Fe3In (P63/mmc, #194) by PBEsol+DMFT → largest lasting moment of a d shell in the paramagnet 1.981 μB, largest instantaneous moment of a d shell 2.443 μB